{"formula": "tetragonal GaMgPt₆", "sg": "P4/mmm", "case": "zinc substituting for platinum (next to 4 Mg and 8 Pt), 1 out of 24", "xc": "r²SCAN", "unit cell dimension a [Å]": 3.933, "c-axis length [Å]": 7.766, "mean dopant-site bond length (CN = 12) [Å]": 2.771, "relative variation of the volume per atom [%]": -0.153}
{"formula": "orthorhombic AsSi₂Sr₅", "sg": "Fmmm", "case": "tin substituting for arsenic, 1 out of 4", "xc": "r²SCAN", "unit cell dimension a [Å]": 11.53, "length of lattice vector b [Å]": 11.52, "c-axis length [Å]": 15.56, "mean dopant-site bond length (CN = 10) [Å]": 3.557, "relative variation of the volume per atom [%]": 1.967}
{"formula": "monoclinic La₆Ru₂Zn", "sg": "C2/m", "xc": "r²SCAN", "unit cell dimension a [Å]": 10.47, "length of lattice vector b [Å]": 5.303, "c-axis length [Å]": 9.243, "mass density [g/cm³]": 7.222, "mean nearest-neighbour (NN) spacing [Å]": 2.781, "conventional unit-cell parameter β [°]": 99.47}
{"formula": "monoclinic Ge₂Ni₇PdSi₆", "sg": "Pm", "xc": "r²SCAN", "unit cell dimension a [Å]": 7.730, "length of lattice vector b [Å]": 3.380, "c-axis length [Å]": 7.768}
{"formula": "trigonal Ba₃BiO₉Sc₂", "sg": "P3̄m1", "xc": "r²SCAN", "unit cell dimension a [Å]": 5.922, "c-axis length [Å]": 7.269}
{"formula": "tetragonal rutile O₂V", "case": "iridium substituting for vanadium, 1 out of 8", "xc": "r²SCAN", "unit cell dimension a [Å]": 4.569, "c-axis length [Å]": 2.840, "mean dopant-site bond length (CN = 6) [Å]": 2.006, "relative variation of the volume per atom [%]": 1.622}
{"formula": "NbS₃-I", "case": "bismuth substituting for niobium (site 1 of 2), 1 out of 8", "xc": "r2SCAN+rVV10", "unit cell dimension a [Å]": 5.032, "length of lattice vector b [Å]": 6.960, "c-axis length [Å]": 9.159, "mean dopant-site bond length (CN = 8) [Å]": 2.797, "relative variation of the volume per atom [%]": 3.490}
{"formula": "tetragonal BaClH₅O₃", "sg": "P4/nmm", "xc": "r2SCAN+D3(BJ)", "unit cell dimension a [Å]": 4.491, "c-axis length [Å]": 11.36}
{"formula": "W2Ru3Co3", "sg": "P-6m2", "xc": "r²SCAN", "unit cell dimension a [Å]": 5.312, "c-axis length [Å]": 4.187}
{"formula": "tetragonal Cu₂NiPd₃", "sg": "P4/mmm", "xc": "PBEsol", "unit cell dimension a [Å]": 2.924, "c-axis length [Å]": 9.042, "mass density [g/cm³]": 10.85, "mean nearest-neighbour (NN) spacing [Å]": 2.553, "closest atom–atom distance [Å]": 2.544}
{"formula": "ZrZnInAl", "sg": "Pmmm", "case": "Co substituting for Zn, 1 in 8", "xc": "r²SCAN", "unit cell dimension a [Å]": 4.135, "length of lattice vector b [Å]": 4.165, "c-axis length [Å]": 4.241, "mean dopant-site bond length (CN = 12) [Å]": 2.918, "relative variation of the volume per atom [%]": -0.418}
{"formula": "pilsenite (Bi₄Te₃)", "sg": "R3̄m", "case": "lead substituting for bismuth (6-fold site), 1 out of 16", "xc": "r²SCAN", "unit cell dimension a [Å]": 4.459, "c-axis length [Å]": 43.78, "mean dopant-site bond length (CN = 6) [Å]": 3.236, "relative variation of the volume per atom [%]": -0.132}
{"formula": "Sr2Rh4BiSb3", "sg": "C222", "case": "Cd substituting for Sb (5-fold site), 1 in 9", "xc": "PBEsol", "unit cell dimension a [Å]": 6.500, "length of lattice vector b [Å]": 6.528, "c-axis length [Å]": 10.47, "mean dopant-site bond length (CN = 5) [Å]": 2.756, "relative variation of the volume per atom [%]": 0.646}
{"formula": "tetragonal AlInMgSe₄", "sg": "I4̄", "case": "silicon substituting for aluminum, 1 out of 8", "xc": "r²SCAN", "unit cell dimension a [Å]": 5.984, "c-axis length [Å]": 10.84, "mean dopant-site bond length (CN = 4) [Å]": 2.292, "relative variation of the volume per atom [%]": 0.832}
{"formula": "monoclinic Cd₆S₅Se", "sg": "P2/m", "case": "phosphorus substituting for sulfur (site 3 of 3), 1 out of 10", "xc": "r²SCAN", "unit cell dimension a [Å]": 6.682, "length of lattice vector b [Å]": 3.879, "c-axis length [Å]": 9.597, "mean dopant-site bond length (CN = 6) [Å]": 2.727, "relative variation of the volume per atom [%]": 0.011}
{"formula": "tetragonal Cr₄VW₃", "sg": "P4/mmm", "case": "iron substituting for vanadium, 1 out of 4", "xc": "r²SCAN", "remark": "doubtful: the cells may be in different spin or electronic states, so their differences needn't come from the stated change", "unit cell dimension a [Å]": 2.997, "c-axis length [Å]": 11.95, "mean dopant-site bond length (CN = 8) [Å]": 2.557, "relative variation of the volume per atom [%]": 0.795}
{"formula": "tetragonal AlBeInSe₄", "sg": "I4̄", "xc": "r²SCAN", "unit cell dimension a [Å]": 5.629, "c-axis length [Å]": 10.72}
{"formula": "In2BPAs2", "sg": "Imm2", "xc": "r²SCAN", "unit cell dimension a [Å]": 3.850, "length of lattice vector b [Å]": 3.899, "c-axis length [Å]": 17.66, "mass density [g/cm³]": 5.278, "mean nearest-neighbour (NN) spacing [Å]": 2.376, "closest atom–atom distance [Å]": 2.181}
{"formula": "D03 Mn₃Si", "case": "beryllium substituting for manganese (next to 8 Mn), 1 out of 24", "xc": "PBEsol", "remark": "doubtful: the cells may be in different spin or electronic states, so their differences needn't come from the stated change", "unit cell dimension a [Å]": 5.540, "mean dopant-site bond length (CN = 8) [Å]": 2.343, "relative variation of the volume per atom [%]": -1.279}
{"formula": "CrPd2Au", "sg": "P4/mmm", "xc": "r²SCAN", "unit cell dimension a [Å]": 4.005, "c-axis length [Å]": 3.850}
{"formula": "rhombohedral Al₇As₅Sb₂", "sg": "R3m", "case": "germanium substituting for aluminum (site 7 of 7), 1 out of 21", "xc": "r²SCAN", "unit cell dimension a [Å]": 4.125, "c-axis length [Å]": 70.73, "mean dopant-site bond length (CN = 4) [Å]": 2.621, "relative variation of the volume per atom [%]": 0.533}
{"formula": "Nb5BSi3", "sg": "P63/mcm", "case": "Al substituting for B, 1 in 4", "xc": "r²SCAN", "unit cell dimension a [Å]": 7.683, "c-axis length [Å]": 5.289, "mean dopant-site bond length (CN = 6) [Å]": 2.502, "relative variation of the volume per atom [%]": 1.764}
{"formula": "Ni3N", "sg": "P6322", "case": "Zn substituting for Ni, 1 in 18", "xc": "r²SCAN", "unit cell dimension a [Å]": 4.612, "c-axis length [Å]": 4.236, "mean dopant-site bond length (CN = 2) [Å]": 2.167, "relative variation of the volume per atom [%]": 1.707}
{"formula": "ZnMoO4", "sg": "P2/c", "case": "Sn substituting for Mo, 1 in 4", "xc": "HSE06", "unit cell dimension a [Å]": 4.709, "length of lattice vector b [Å]": 5.789, "c-axis length [Å]": 4.996, "mean dopant-site bond length (CN = 4) [Å]": 2.021, "relative variation of the volume per atom [%]": 3.225}
{"formula": "chalcopyrite AgGaS₂", "case": "bismuth substituting for silver, x_Bi = 25%", "xc": "r²SCAN", "unit cell dimension a [Å]": 5.942, "c-axis length [Å]": 10.31, "relative variation of the volume per atom [%]": 5.595}
{"formula": "trigonal AlN₆W₅", "sg": "P3m1", "xc": "r²SCAN", "unit cell dimension a [Å]": 2.936, "c-axis length [Å]": 18.48}
{"formula": "Ge-III", "case": "tantalum at a substitutional site (site 2 of 2), x_Ta = 2.08%", "xc": "r²SCAN", "unit cell dimension a [Å]": 5.966, "c-axis length [Å]": 7.044, "mean dopant-site bond length (CN = 4) [Å]": 2.583, "relative variation of the volume per atom [%]": -0.211}
{"formula": "α-quartz O₂Si", "case": "sodium substituting for silicon, x_Na = 5.56%", "xc": "r²SCAN", "remark": "doubtful: the cell's symmetry or starting geometry may have kept it from a lower structure", "unit cell dimension a [Å]": 4.946, "c-axis length [Å]": 5.512, "mean dopant-site bond length (CN = 4) [Å]": 2.123, "relative variation of the volume per atom [%]": 3.514}
{"formula": "tetragonal P₂Ru₂Sm", "sg": "I4/mmm", "xc": "PBEsol", "unit cell dimension a [Å]": 4.018, "c-axis length [Å]": 9.889}
{"formula": "orthorhombic HfScZr₂", "sg": "Pnma", "xc": "r²SCAN", "unit cell dimension a [Å]": 5.631, "length of lattice vector b [Å]": 5.079, "c-axis length [Å]": 13.03, "mass density [g/cm³]": 7.234, "mean nearest-neighbour (NN) spacing [Å]": 3.147, "closest atom–atom distance [Å]": 3.127}
{"formula": "cubic GeLiPdSc", "sg": "F4̄3m", "case": "lutetium substituting for scandium, x_Lu = 25%", "xc": "HSE06", "unit cell dimension a [Å]": 6.299, "mean dopant-site bond length (CN = 8) [Å]": 2.783, "relative variation of the volume per atom [%]": 2.099}
{"formula": "orthorhombic AlGeO₅Y", "sg": "Pbam", "case": "gallium substituting for germanium, 1 out of 4", "xc": "r²SCAN", "unit cell dimension a [Å]": 7.225, "length of lattice vector b [Å]": 8.376, "c-axis length [Å]": 5.636, "mean dopant-site bond length (CN = 5) [Å]": 1.916, "relative variation of the volume per atom [%]": 0.692}